Simulation summary

[r²SCAN + SOC] SrYGa3O7 (space group Cmm2), holes: highest power factor over relaxation time (300 K) = 11 ×10¹⁰ W/(m K² s), highest power factor over relaxation time (600 K) = 13 ×10¹⁰ W/(m K² s), highest power factor over relaxation time (900 K) = 13 ×10¹⁰ W/(m K² s)
[DFT-r2SCAN] Sr₂SnO₄ (space group Cmce), O 1s, reference: IrO2, in space group 136: binding energy from the valence band top = 527.75 eV, binding energy shift = -2.25 eV, initial state part of the shift = -3.91 eV, screening part of the shift = 1.66 eV
[DFT-r2SCAN] BiCu₃Se₄ (space group Pmn2₁) (remark: without LO-TO splitting): highest zone-center phonon frequency = 210 cm⁻¹
[DFT-HSE06] NaInS₂ (space group R3̄m): electronic permittivity = 5.26, refractive index = 2.29, birefringence = 0.313, reflectance below the gap = 0.154, electronic polarisability = 11.8 Å³ per formula unit
[HSE06 + SOC] BaSi(PO₄)₂ (space group C2/m), conduction electrons: Seebeck coefficient at 300 K (doping 1e+18 per cm³) = -410 μV/K, Seebeck coefficient at 300 K (doping 1e+19 per cm³) = -218 μV/K, Seebeck coefficient at 300 K (doping 1e+20 per cm³) = -71 μV/K
[HSE06 + SOC] Lu₂Hf₂O₇ (space group C2/m), conduction electrons: Seebeck coefficient at 900 K (doping 1e+18 per cm³) = -537 μV/K, Seebeck coefficient at 900 K (doping 1e+19 per cm³) = -340 μV/K, Seebeck coefficient at 900 K (doping 1e+20 per cm³) = -158 μV/K
[DFT-r2SCAN] AgAuIn2O4 (space group P-6m2): mean on site force constant (Ag) = 126 N/m, mean on site force constant (Au) = 170 N/m, mean on site force constant (In) = 260 N/m, mean on site force constant (O) = 195 N/m
[r²SCAN + SOC] La₃ONSe₂ (space group C2/m), conduction electrons: Seebeck coefficient at 900 K (doping 1e+18 per cm³) = -699 μV/K, Seebeck coefficient at 900 K (doping 1e+19 per cm³) = -502 μV/K, Seebeck coefficient at 900 K (doping 1e+20 per cm³) = -308 μV/K, Seebeck coefficient at 900 K (doping 1e+21 per cm³) = -133 μV/K